Simulation summary

formula; method; remark; formation energy with CH4(g) and H2(g) as reference states [eV]
cyclo[C(CH3)CH2CH2CHCH] ring on Si-terminated ZrSi2(021) with lattice constants c < a < b; r2SCAN+rVV10//rev-vdW-DF2; the same calculation in rev-vdW-DF2 missed its lab check; 5.17